Computed values

## second intermediate in the aqueous cleavage of the Si-O bond of Si(OH)3-OSn(OH)3 (a cluster model of a silicate of Sn) by HF with H3O⁺, 3 further explicit waters, etchant at 1 mol/L, its parts already together, associative path; at this point: adduct
B3LYP-D4/C-PCM results
Si–O(leaving group) distance: 1.837 Å
Si–F bond distance (new bond): 1.702 Å
angle between the newly bound group and the leaving group at the reaction center: 180 degrees